Calculated properties

According to RPBE//rev-vdW-DF2, the reaction SiH2CH3* → SiHCH3* + H* on Si-terminated TaSi2(10-12) (remark: not checked against measurements; the surface itself rearranges) has a reaction energy (each species adsorbed separately) of -0.27 eV.